Computed values

Compound & Space group & System & Method & Remark & Result \\
\hline
P42/nmc tetragonal Hf0.5Zr0.5O2 containing 12.5% titanium on the metal sites & - & clamped to the polar phase's (111) plane at +2% biaxial strain, in its own lowest orientation, one quasi-random Hf14Zr14Ti4O64 cell & r2SCAN+rVV10 & the tetragonal cell is distorted, and is tetragonal only on average & volume/cation 33.62 Å³; half the trace of the in-plane stress tensor (tensile positive) 0.8 GPa \\
CHOH adsorbed on Ir(111) precovered with 1.9 hfac per nm² & - & 1.61 nm² cell, hfac: hexafluoroacetylacetonate & r2SCAN+rVV10//rev-vdW-DF2 & the same calculation in rev-vdW-DF2 missed its lab check on clean surfaces & reaction energy to form it from the gases CH4, H2O and H2 0.75 eV \\
amorphous indium gallium zinc oxide with an atomic ratio of In:Ga:Zn = 1:4:1 & - & In atom (with a share of the trapped electrons; neighbours O at 2.07, 2.18, 2.34 and 2.47 Å; nearest metal Ga at 2.64 Å; 1.81 Å from the defect) at an O vacancy (charge 0; the missing O was bonded to 1 In, 1 Ga and 1 Zn; nearest metals Ga at 1.5 Å, In at 1.8 Å, Zn at 2.5 Å, Ga at 3.3 Å and Ga at 3.5 Å) & r2SCAN & a learned potential made the glass & excess s-electron population in the atomic sphere over that of the same atom in the absence of the defect 0.14 \\
gallium zinc oxide (amorphous, 1 Ga per 5 Zn) & - & O atom (bonded to 1 Ga and 2 Zn; 2.79 Å from the defect) at an O vacancy holding one H (charge -1; as H on metal; the missing O was bonded to 4 Zn; nearest metals Zn at 1.6 Å, Zn at 1.8 Å, Zn at 1.8 Å, Zn at 2.5 Å and Zn at 3.4 Å) & r2SCAN & not checked against measurements; a learned potential made the glass; metals trap two of the electrons, and in HSE06 such forms are almost never as stable as charge +1; without the cell's charged background, about 0.2 eV higher per unit of positive charge; with the core hole its sign may differ & ΔE_B(O 1s, initial state) with respect to the pristine-film O average -0.23 eV; initial-state O 1s core-level shift (CLS) from the same atom's binding energy in the pristine structure -0.16 eV \\
single Zr atom on free-standing ML 1H-MoSe2 with a pair of nearest-neighbour vacant Se columns & - & - & RPBE on r2SCAN+rVV10 geometries & the same calculation in r2SCAN+rVV10 missed its lab check; at its deepest site the atom has taken the place of one Mo, which it pushed off & depth of the deepest binding site below the free-atom energy (positive if bound) 5.99 eV; lowest-energy-site energy with respect to an adatom on the pristine monolayer -4.10 eV \\
low quartz (silicon dioxide) & - & Li(i)–Mg(Si) center, net spin 2 μB at charge +1 and 1 μB at charge 0 & HSE06 & the spin is unsure; such values missed their lab check & ΔE_rel at q = +1, initial geometry q = 0 1.13 eV; Huang–Rhys factor for lattice relaxation after the charge-state change 0 → +1, evaluated in charge state +1 22; accepting-mode phonon energy ħΩ for charge state +1, along the +1/0 configuration coordinate 41 meV; ΔE_rel at q = 0, initial geometry q = +1 1.12 eV; Huang–Rhys factor for lattice relaxation after the charge-state change +1 → 0, evaluated in charge state 0 19; accepting-mode phonon energy ħΩ for charge state 0, along the +1/0 configuration coordinate 49 meV \\
gas-phase dissociative electron attachment e⁻ + YH(NEtMe)2 → Y(NEtMe)2 + H⁻ & - & - & PBE0-D3(BJ)//ωB97X-D3(BJ) & not checked against measurements & thermochemical threshold at 0 K 2.34 eV \\
3-atom Pt cluster on the β-Si3N4(10-10) surface terminated by 4.5 NH2 and 4.5 NH per nm² & - & lowest form found, unreacted with the surface & rev-vdW-DF2 & the same calculation in r2SCAN+rVV10 missed its lab check; may include a change of the surface itself; the program warned about an electronic state & binding energy per atom relative to free atoms (positive = bound) 3.96 eV \\
reaction Ru(cymene)(tmm)* → Ru(CH2C(CH)CH2)(cymene)* + H* on Ru(0001) precovered with 7.5 O per nm² & - & 1.59 nm² cell, cymene: p-cymene, tmm: trimethylenemethane & harmonic transition-state theory on r2SCAN+rVV10//rev-vdW-DF2 & the same calculation in rev-vdW-DF2 missed its lab check on clean surfaces' barriers; any barrier to entering the layer is left out; may be too fast, as any rise to the separated fragments isn't counted & log10 of the reactive sticking coefficient at 300 °C, neglecting site blocking by the layer 0.0 \\
α-aluminium oxide & #167 & V(O)–Zn(Al) center, charge +2, spin 1/2, about C1 symmetry, nucleus: O with 4 Al at 1.86 to 1.98 Å, 2.69 Å from the atom with the most spin, mean of 2 alike & HSE06 & - & Fermi contact hyperfine coupling a_iso of ¹⁷O -2.83 MHz; ¹⁷O dipolar hyperfine coupling T (A∥ = a_iso + 2T) -4.13 MHz; C_Q(¹⁷O) 1.90 MHz; electric field gradient asymmetry parameter 0.64; net unpaired spin inside the atomic Voronoi polyhedron 0.023 electrons; s contribution to the site's PAW-sphere spin magnetisation 0.001 electrons \\
monoclinic HfO2 & P21/c & Ca on Hf's site next to N on O's site, charge 0, spin 1/2, on the O site with 3 Hf at a mean 2.08 Å, about C1 symmetry, nucleus: O with 1 N at 1.37 Å, 2 Hf at 2.15 to 2.16 Å and 1 Ca at 2.37 Å, 1.37 Å from the atom with the most spin & HSE06 & - & Fermi contact hyperfine coupling a_iso of ¹⁷O -18.2 MHz; ¹⁷O dipolar hyperfine coupling T (A∥ = a_iso + 2T) -31.9 MHz; C_Q(¹⁷O) -10.0 MHz; electric field gradient asymmetry parameter 0.18; net unpaired spin inside the atomic Voronoi polyhedron 0.177 electrons; s contribution to the site's PAW-sphere spin magnetisation 0.003 electrons \\
CF2 adsorbed on a clean 4H-SiC (11-20) slab & - & coverage 0.93 per nm², reacted: split into CF (on C and Si) and F (on Si), 1 C-F bond opened & r2SCAN+rVV10 & this method missed its lab check; other products may be lower & reactive adsorption energy from the gas (negative if exothermic) -4.59 eV \\
amorphous indium gallium zinc oxide with an atomic ratio of In:Ga:Zn = 1:1:2 & - & In atom (neighbours O at 2.07, 2.08, 2.11, 2.22, 2.32 and 2.39 Å; nearest metal Ga at 2.98 Å), defect-free, quenched sample 7 & r2SCAN ΔSCF & not checked against measurements; a learned potential made the glass & In 3d BE shift vs. mean In BE of the defect-free film -0.29 eV \\
gas-phase reaction BBr2Cl + HCl → BBrCl2 + HBr & - & - & ωB97M-V//ωB97X-D3(BJ) & - & Eckart tunneling correction factor for the highest transition state at 100 °C 1.8; Eckart tunneling correction factor for the highest transition state at 200 °C 1.4; Eckart tunneling correction factor for the highest transition state at 300 °C 1.3; Eckart tunneling correction factor for the highest transition state at 400 °C 1.2 \\
the aqueous cleavage of the Ge-N bond of GeF3-NH2 (a cluster model of the oxidised surface of a nitride of Ge) by F⁻ & - & 3 further explicit waters, etchant at 1 mol/L, associative path & PBE0-D3(BJ)/SMD//B3LYP-D4 & this method missed its lab check; the change with temperature is unreliable & log10 of the per-bond transition state theory rate in s⁻¹ at 80 °C in 1 M etchant 2.5 \\
monoclinic zirconium oxide & - & Hf(Zr)–C(O) center, charge +1, spin 1/2, on the O site with 3 Zr at a mean 2.09 Å, about C1 symmetry, nucleus: O with 3 Zr at 2.05 to 2.15 Å, 2.75 Å from the atom with the most spin & DD-PBE0 on HSE06 geometries & the sign means little, as η is near 1 & C_Q(¹⁷O) 0.49 MHz \\
an O vacancy near the interface of amorphous Al2O3 on SnO(001) & - & 7.6 Å into the SnO from interface 1, total charge 0, reaction: the O vacancy + H2 → 2 H on its cations & HSE06+D3(BJ) + transition-state theory with a kT/h prefactor & one path at one site in one model; not checked against measurements & base-10 logarithm of the zero-point-corrected forward rate in s⁻¹ at 125 °C 10.1; base-10 logarithm of the zero-point-corrected forward rate in s⁻¹ at 400 °C 11.5; log10 k_r (s⁻¹, ZPE-corrected, T = 125 °C) -0.4; log10 k_r (s⁻¹, ZPE-corrected, T = 400 °C) 5.3 \\
F interstitial in amorphous Ga-Zn-O (Ga:Zn = 1:1) & - & Fermi level at the conduction band minimum, against ½F2 & HSE06 & a learned potential made the glass; not checked against measurements & standard deviation of the formation energy over sites, charge state -1 0.31 eV \\
Ge & Fd-3m & ordered alloy with Si on 1 of 16 Ge sites, neutral Ge15Si cell of symmetry F-43m, in shear on (111) along [11-2], other stresses relaxed & r2SCAN & not checked against measurements; earlier instabilities weren't tested & theoretical shear strength at the first true-stress peak 6.40 GPa; engineering shear strain at peak shear stress 28 %; solute-induced relative change in the ideal shear strength (ISS) of the host 3.4 % \\
tetragonal (P42/nmc) Hf0.5Zr0.5O2 with La on 6.25% of the cation sites and Ta on 6.25% of the cation sites & - & clamped to the polar phase's (001) plane at +2% biaxial strain, in its own lowest orientation, one quasi-random Hf14Zr14La2Ta2O64 cell & r2SCAN+rVV10 & not checked against measurements; the tetragonal cell is distorted, and is tetragonal only on average & shortest pseudocubic lattice parameter 5.155 Å; intermediate pseudocubic lattice parameter 5.180 Å; longest edge of the pseudocubic cell 5.378 Å \\
amorphous In-Zn oxide (In:Zn = 1:2) & - & In atom (bonded to 5 O; 3.28 Å from the defect) at an O vacancy (charge 0; the missing O was bonded to 5 Zn; nearest metals Zn at 1.7 Å, Zn at 1.8 Å, Zn at 2.0 Å, Zn at 2.1 Å and Zn at 2.5 Å) & LAK on r2SCAN geometries & such values missed their lab check, which had only other elements; a learned potential made the glass; it may ionize in a larger cell & C_Q (e²qQ/h) of ¹¹⁵In -177 MHz \\
layered hexagonal phase of BeO with a magnesium cation fraction of 16.7%, constrained to stay flat & - & stress-free, one quasi-random Be40Mg8O48 cell & HSE06 on r2SCAN+rVV10 geometries & this method missed its lab check & calculated E_gap (counting any defect levels) 7.0 eV \\
SiO2 on Si3N4 & - & N atom (bonded to 3 Si at 1.71 to 1.76 Å; 6.6 Å from the defect's centre; 2.9 Å into the amorphous Si3N4 from the interface) at interstitial O (charge -2; 0.8 Å into the amorphous SiO2 from the interface) in a stack & PBEsol ΔSCF on HSE06 geometries & atoms' shifts narrowly missed their lab check; one small model of the interface; atoms move off their sites; not converged with the cell's size & ΔBE (N 1s, same atom, with defect minus without) -0.68 eV; initial-state contribution to the N 1s core-level shift relative to the same atom without the defect -0.71 eV \\
clean anatase TiO2(101) & - & N atom (bonded to N and C) of intact adsorbed benzotriazole, coverage 0.86 per nm² & HSE06 ΔSCF on r2SCAN+rVV10 geometries & not checked against measurements & core-level N 1s binding-energy shift (relative to N bonded to N and C in gaseous benzotriazole) -0.15 eV \\